Simulation summary

We ran r²SCAN with spin–orbit coupling on trigonal Bi4In2S9 (P-3c1, #165) and found that its valence spin splitting is 0.00 meV, its valence spin splitting coefficient α is 0.00 eV Å, its conduction spin splitting is 0.00 meV and its conduction spin splitting coefficient α is 0.00 eV Å.
We ran r²SCAN+U+rVV10 on monoclinic K2MoO3(C2O4)·H2O (P21/c, #14) and found that its mean Bader basin volume (K) is 19.2 Å³, its mean Bader basin volume (Mo) is 9.0 Å³, its mean Bader basin volume (H) is 2.2 Å³, its mean Bader basin volume (C) is 5.3 Å³ and its mean Bader basin volume (O) is 16.8 Å³.
When the 99Ru Mössbauer parameters of hexagonal ScRuAs (P-62m, #189) is calculated with r²SCAN, the isomer shift against Ru metal (Ru) is -0.52 mm/s, the quadrupole coupling (Ru) is -0.11 mm/s, the field gradient Vzz (Ru) is -1.47 ×10²¹ V/m² and the field gradient's asymmetry (Ru) is 0.71.
We ran r²SCAN+rVV10 on monoclinic UBr3F (C2/m, #12) and found that its site moments (U) is 1.57 μB and its site moments (F) is -0.04 μB.